PET-OMAD-S+D3(BJ) (machine-learned potential) predicts that Mg<sub>6</sub>ZrS<sub>8</sub> (Fm-3m, no. 225) has a longitudinal speed of sound in a polycrystal of 6.944 km/s, a transverse speed of sound in a polycrystal of 4.147 km/s and an elastic Debye temperature of 523.6 K.
PBEsol predicts that Pb<sub>3</sub>GeSe<sub>4</sub> (P4/mmm, no. 123) has an elastic constant C44 of 17.82 GPa, a Poisson's ratio (Hill average) of 0.260, a longitudinal speed of sound in a polycrystal of 3.530 km/s, a transverse speed of sound in a polycrystal of 2.010 km/s and an elastic Debye temperature of 222.0 K.
PBEsol predicts that Ba2La2TeS3 (Cm) has a volume of 29.6 Å³ per atom.
HISS gives Mo<sub>2</sub>TiSe<sub>6</sub> (C2/m, no. 12) (using the Zr<sub>2</sub>TiSe<sub>6</sub> cell parameters) a calculated band gap of 0.00 eV.
r2SCAN+D3(BJ) gives SnI3 (C2/m) a mean distance from the I site to its first shell of neighbours of 2.691 Å.
r²SCAN predicts that ordered SrTe<sub>0.75</sub>S<sub>0.25</sub> (Pm-3m, no. 221) has a hole mass (harmonic mean over directions) of 0.405 m_e, a highest zone-centre vibration of the computed cell of 145.6 cm⁻¹ and an energy of mixing from SrS and SrTe in the Fm-3m structure of 71.79 meV/atom.
LDA gives ZrNbSe<sub>4</sub> (P2/m, no. 10) a density of states within about 0.2 eV of the Fermi level of 0.450 states/eV per atom.
PET-OMat-S (machine-learned potential) gives AlHf4N4 (I4/m) a lowest optical phonon at the zone centre (negative if imaginary) of 120.4 cm⁻¹.
r2SCAN+D4 gives MgGa<sub>2</sub>O<sub>4</sub> (Cmcm, no. 63) a volume of 9.3 Å³ per atom.
HSE06 predicts that VPd<sub>2</sub> (Immm, no. 71) (-2.4% axial strain along [001] at fixed cross-section) has a calculated band gap of 0.00 eV.
MS0 predicts that HfZnCuAl (F-43m, no. 216) (remark: doubtful) has a density of states within about 0.2 eV of the Fermi level of 0.275 states/eV per atom and a mean Fermi velocity of 5.503 10⁵ m/s.
Measurements on ScB2 (P6/mmm) find a formation enthalpy of -63.3 kcal/mol, or -0.915 eV/atom (298 K). PBEsol gives AlB2-type ScB<sub>2</sub> a formation energy of -0.89 eV per atom.